Calculated properties

With rev-vdW-DF2, we obtain for Ti(CH3)(ads) on Al3Ti(110) with Al termination a shortest bond from adsorbate Ti to surface Ti of 2.46 angstrom, a minimum bond length from adsorbed-species titanium to surface aluminum of 2.69 angstrom, a minimum bond length from adsorbed-species carbon to surface aluminum of 2.20 angstrom, a titanium–carbon bond length in the adsorbate of 2.18 angstrom and a r_max(C–H), adsorbate-internal bonds of 1.12 angstrom.

Calculations on TiHF3 adsorbed on an aluminum-terminated γ-TiAl(110) slab with rev-vdW-DF2 yield a shortest bond from adsorbate Ti to surface Ti of 2.65 angstrom, a minimum bond length from adsorbed-species titanium to surface aluminum of 2.78 angstrom, a minimum bond length from adsorbed-species fluorine to surface aluminum of 1.85 angstrom, a minimum bond length from adsorbed-species hydrogen to surface aluminum of 1.75 angstrom, a r_max(Ti–F), adsorbate-internal bonds of 2.03 angstrom and a titanium–hydrogen bond length in the adsorbate of 1.86 angstrom.